Computed values

compound, space group, case, functional, result
CaCuP, P63/mmc, on the lattice of SrCuP, PW91, DOS within ~0.2 eV of E_F 0.157 states/eV per atom
C1 Mo2 Nb2 O3, P3m1, -, SCAN, DOS within ~0.2 eV of E_F 0.493 states/eV per atom
IrRu3, Cmmm, at 4 GPa, LAK, DOS within ~0.2 eV of E_F 0.886 states/eV per atom; average Fermi velocity 6.599 10⁵ m/s; spin polarisation near the Fermi level -6.87 %; maximum local spin moment 1.045 Bohr magnetons
Au1 Pd2 Pt1 Zn4, Pmmm, -, RPBE, DOS within ~0.2 eV of E_F 0.267 states/eV per atom
Na6 Sn2 Zn1, C2/m, under biaxial strain of +1.2% in the (010) plane, optB88-vdW, DOS within ~0.2 eV of E_F 0.107 states/eV per atom
PdNi3Si4, Pm, -, DFT (LDA), DOS within ~0.2 eV of E_F 0.307 states/eV per atom
Be1 Se2 Sn1, R-3m, -, DFT (PBEsol), DOS within ~0.2 eV of E_F 0.197 states/eV per atom; average Fermi velocity 5.404 10⁵ m/s
WNi2, I4/mmm, -, rSCAN, DOS within ~0.2 eV of E_F 0.589 states/eV per atom; average Fermi velocity 1.821 10⁵ m/s
PbGe2C, P-6m2, -, PW91, DOS within ~0.2 eV of E_F 0.130 states/eV per atom; Hill-averaged shear modulus G_H 37.46 GPa; E_VRH 92.40 GPa; elastic constant C11 116.2 GPa; elastic constant C12 34.88 GPa; elastic constant C13 22.63 GPa
rock-salt scandium bismuthide, Fm-3m, -, DFT (PBE), DOS within ~0.2 eV of E_F 0.199 states/eV per atom; average Fermi velocity 6.032 10⁵ m/s; Hill-averaged shear modulus G_H 30.69 GPa; E_VRH 78.42 GPa; elastic constant C11 132.4 GPa; elastic constant C12 22.00 GPa
Ge2 La1 Rh2, I4/mmm, at p = 8 GPa, DFT (LDA), DOS within ~0.2 eV of E_F 0.518 states/eV per atom
Ni1 Pd1 Si1, F-43m, -, DFT (PBE), DOS within ~0.2 eV of E_F 0.611 states/eV per atom; average Fermi velocity 6.639 10⁵ m/s